Calculated properties

1. α-quartz silica (space group No. 154), Sb at the Si position, charge 0, spin 1/2, about C1 symmetry, nucleus: Sb with 4 O at 1.90 to 1.99 Å, part of the defect and with the most spin: DD-PBE0 on HSE06 geometries quadrupole coupling eQVzz/h of ¹²¹Sb -225 MHz, net spin on the atom (in its Voronoi cell) 0.391 electrons
2. beta-silicon nitride (space group No. 176), Sb at the N position, charge -3, spin 1/2, on the N site with 3 Si at a mean 1.74 Å, about C1 symmetry, nucleus: Sb with 3 Si at 2.39 to 2.69 Å, part of the defect and with the most spin: PBEsol on HSE06 geometries (remark: this charge is never the stable one) quadrupole coupling eQVzz/h of ¹²¹Sb 317 MHz, net spin on the atom (in its Voronoi cell) 0.224 electrons